Task: estimate the r²SCAN+rVV10 result for a Pca2_1 ZrO₂ (101) slab in vacuum (8 cation layers) (polarization along c, NH substituted for O on both surfaces, 3 per surface per 37 Å² cell) (remark: not checked against measurements; it may have no barrier to the lower form; only metastable).
Answer: ⟨M–O⟩ bond length of 3-coordinated O at the positive polar (P⁺) termination 2.13 Å and avg. Bader charge of O (CN = 3, +P surface) -1.37 e